Calculated properties

- MgAg3Ga2 in Cmmm: r2SCAN Ga quadrupolar coupling constant C<sub>Q</sub> (absolute value) 5.46 MHz, Ga NQR frequency ν<sub>NQR</sub> (highest line) 2.73 MHz
- GdNi(SO4)(OH)3 in Pnma: r2SCAN+U Ni quadrupolar coupling constant C<sub>Q</sub> (absolute value) 23.9 MHz, Ni NQR frequency ν<sub>NQR</sub> (highest line) 12.3 MHz, EFG V<sub>zz</sub> (S) -1.07 ×10²¹ V/m², EFG asymmetry parameter η at the S site 0.30, S quadrupolar coupling constant C<sub>Q</sub> (absolute value) 1.79 MHz, S NQR frequency ν<sub>NQR</sub> (highest line) 0.910 MHz
- rhombohedral N8 Sc3 Ti1 Zr3 in No. 166: r2SCAN Zr quadrupolar coupling constant C<sub>Q</sub> (absolute value) 14.7 MHz, Zr NQR frequency ν<sub>NQR</sub> (highest line) 4.40 MHz, EFG V<sub>zz</sub> (Ti) -0.20 ×10²¹ V/m², EFG asymmetry parameter η at the Ti site 0.00, Ti quadrupolar coupling constant C<sub>Q</sub> (absolute value) 1.21 MHz, Ti NQR frequency ν<sub>NQR</sub> (highest line) 0.259 MHz
- LaRh6Ge3As in P-6m2: r2SCAN Ge quadrupolar coupling constant C<sub>Q</sub> (absolute value) 38.3 MHz, Ge NQR frequency ν<sub>NQR</sub> (highest line) 6.30 MHz, EFG V<sub>zz</sub> (As) 1.28 ×10²¹ V/m², EFG asymmetry parameter η at the As site 0.00, As quadrupolar coupling constant C<sub>Q</sub> (absolute value) 9.59 MHz, As NQR frequency ν<sub>NQR</sub> (highest line) 4.80 MHz
- monoclinic C<sub>12</sub>H<sub>8</sub>CaN<sub>2</sub>O<sub>6</sub> in No. 14: r2SCAN+rVV10 N quadrupolar coupling constant C<sub>Q</sub> (absolute value) 1.97 MHz, N NQR frequency ν<sub>NQR</sub> (highest line) 1.49 MHz
- hexagonal Cu2 Pt3 Sr1 in No. 191: r2SCAN Cu quadrupolar coupling constant C<sub>Q</sub> (absolute value) 30.3 MHz, Cu NQR frequency ν<sub>NQR</sub> (highest line) 15.1 MHz
- rhombohedral Hf1 K3 Sc3 Se8 in No. 166: r2SCAN+rVV10 Sc quadrupolar coupling constant C<sub>Q</sub> (absolute value) 1.63 MHz, Sc NQR frequency ν<sub>NQR</sub> (highest line) 0.339 MHz, EFG V<sub>zz</sub> (Hf) 0.21 ×10²¹ V/m², EFG asymmetry parameter η at the Hf site 0.00, Hf quadrupolar coupling constant C<sub>Q</sub> (absolute value) 17.2 MHz, Hf NQR frequency ν<sub>NQR</sub> (highest line) 3.70 MHz
- LaPd3Zn2 in P6/mmm: r2SCAN Pd quadrupolar coupling constant C<sub>Q</sub> (absolute value) 151 MHz, Pd NQR frequency ν<sub>NQR</sub> (highest line) 44.8 MHz, EFG V<sub>zz</sub> (Zn) -6.09 ×10²¹ V/m², EFG asymmetry parameter η at the Zn site 0.00, Zn quadrupolar coupling constant C<sub>Q</sub> (absolute value) 18.0 MHz, Zn NQR frequency ν<sub>NQR</sub> (highest line) 5.39 MHz
- trigonal C1 Cr1 In1 Mn1 in No. 164: r2SCAN Mn quadrupolar coupling constant C<sub>Q</sub> (absolute value) 4.50 MHz, Mn NQR frequency ν<sub>NQR</sub> (highest line) 1.35 MHz, EFG V<sub>zz</sub> (In) -17.1 ×10²¹ V/m², EFG asymmetry parameter η at the In site 0.00, In quadrupolar coupling constant C<sub>Q</sub> (absolute value) 319 MHz, In NQR frequency ν<sub>NQR</sub> (highest line) 53.2 MHz
- tetragonal F2 Ge1 Mn2 Te2 in No. 115: r2SCAN Ge quadrupolar coupling constant C<sub>Q</sub> (absolute value) 10.6 MHz, Ge NQR frequency ν<sub>NQR</sub> (highest line) 1.76 MHz, EFG V<sub>zz</sub> (Te) -21.9 ×10²¹ V/m², EFG asymmetry parameter η at the Te site 0.76
- orthorhombic Nb2 Ni1 S4 Se1 in No. 63: r2SCAN+rVV10 Nb quadrupolar coupling constant C<sub>Q</sub> (absolute value) 26.3 MHz, Nb NQR frequency ν<sub>NQR</sub> (highest line) 4.01 MHz, EFG V<sub>zz</sub> (Se) 11.4 ×10²¹ V/m², EFG asymmetry parameter η at the Se site 0.54
- tetragonal As2 Ba2 O1 Sr2 in No. 139: r2SCAN+rVV10 Sr quadrupolar coupling constant C<sub>Q</sub> (absolute value) 89.1 MHz, Sr NQR frequency ν<sub>NQR</sub> (highest line) 14.8 MHz, EFG V<sub>zz</sub> (As) -2.82 ×10²¹ V/m², EFG asymmetry parameter η at the As site 0.00, As quadrupolar coupling constant C<sub>Q</sub> (absolute value) 21.2 MHz, As NQR frequency ν<sub>NQR</sub> (highest line) 10.6 MHz